Computed values

* AlWO4 (C2/m): r²SCAN mass per unit volume 7.69 g/cm3, energy above the convex hull of competing phases -16 meV per atom, atomisation energy per atom 6.53 eV per atom; vs experiment: density 7.69 g/cm³ (single crystal)
* Ti3Re3Si2B (Pm): r²SCAN cell volume per atom 13.5 Å3/atom
* Cs2Se3 (Cmc21): r²SCAN mass per unit volume 4.27 g/cm3, energy above the convex hull of competing phases -40 meV per atom, atomisation energy per atom 2.79 eV per atom
* SmNiZn (P-62m): PBE mass per unit volume 8.10 g/cm3, energy above the convex hull of competing phases -16 meV per atom, DOS at the Fermi level 0.74 per eV per atom
* Cu2Be (Pnma), NM calculation: r²SCAN calculated bandgap 0.00 eV
* NiCu2ZnSb2 (Pmm2): r²SCAN formation energy from the elements -0.06 eV per atom
* dicesium pentafluoroaluminate (P4/mmm): r²SCAN net magnetization 0.00 μ_B/atom
* Pr2MgGe2 (P4/mbm): r²SCAN (remark: 4f levels left out) calculated bandgap 0.00 eV